Nb6NiAl [Pm-3], (111) surface by DFT-r2SCAN -> surface energy σ 2.18 J/m^2